Computed values

InAlO<sub>3</sub> [R-3] was studied in TM, where its effective mass of electrons equals 0.27 m₀.
MgPdGa [P-6m2] was studied in DFT (PBEsol), where its heat of formation equals -0.57 eV/atom.